Simulation summary

Formula  Space group  Case  Theory  Remark  Result
AlBN2  R3m  under uniaxial strain of +0.8% in the [0001] direction  r2SCAN  -  mean transverse strain ε_trans -0.122 %
Li6SrF8  R-3  -  HSE06  -  computed band gap 9.81 eV
YbAg2Si2  Fmmm  -  HSE06  -  volume 19.1 Å3/atom
Al5PAs4  I-4  -  PET-OMAD-S (machine-learned potential)  without LO-TO splitting  ω_max(Γ) 402 cm^-1
RaSe2  C2/c  -  PBEsol  -  shear modulus (VRH average) 10.01 GPa; polycrystalline Young's modulus (Hill) 27.27 GPa; highest phonon frequency at q = 0 for the cell used in the calculation 220.5 cm^-1; Voigt-Reuss-Hill Poisson ratio ν_VRH 0.362; polycrystalline P-wave velocity 2.732 km/s; transverse acoustic velocity vT in polycrystalline form 1.272 km/s
ordered CdAlSi0.5Ge0.5N3  P1  -  r2SCAN  -  volume 11.7 Å3/atom
TiPdTe4  P-3m1  -  PBEsol  -  formation energy -0.50 eV per atom
AgAuNb  Cmme  -  PBEsol  -  volume 17.0 Å3/atom